DFT results

Calculations on a neutral aluminum-site vacancy (V_{Al}) in CsCl-type IrAl (in the aluminum-rich limit, using a cell of 32 atoms) with DFT-PBE (remark: doubtful: it includes the strain energy of another functional's geometry) yield a defect formation energy of 1.62 eV.

Calculations on NbWTa2S6Se2 (Pm) with DFT (LDA) (remark: doubtful: it includes the strain energy of another functional's geometry) yield an E_form of -1.08 eV atom⁻¹.